First-principles data

Calculations on the CuNiS2Se2(110) surface [P2/m] (11.6 Å film) with PBEsol yield a near-Fermi-level density of states (DOS, window half-width ≈ 0.2 eV) of 0.582 states/eV per atom. Calculations on the N5Ti2Zr3(100) surface [C2/m] (3.5 Å film) with PBEsol yield a near-Fermi-level density of states (DOS, window half-width ≈ 0.2 eV) of 0.656 states/eV per atom.